Simulation summary

V_O near the a-Al2O3/bixbyite-In2O3(001) interface, at a depth of 4.7 Å from interface 1 in bixbyite In2O3 | HSE06 hybrid DFT (remark: one site in one model; shallow levels aren't counted) | thermodynamically stable charge state q at EF = Ev of bixbyite In2O3 2 e | equilibrium charge state (EF at the CBM of bixbyite-type In2O3) 1 e